Simulation summary

When Mg₃HgTe₄ (P4̄3m, no. 215) (P = 6 GPa) is calculated with PET-OMAD-S (machine-learned potential), the average volume per atom is 29.7 Å^3/atom.